* CeZn2 in Imma: r2SCAN Ce 5d electron count per atom (filled states) 2.9, EF-referenced center of mass of the occupied Ce 5d partial DOS -1.80 eV, Ce 4f electron count per atom (filled states) 1.2, EF-referenced center of mass of the occupied Ce 4f partial DOS -0.29 eV, Zn 3d electron count per atom (filled states) 9.9, EF-referenced center of mass of the occupied Zn 3d partial DOS -7.21 eV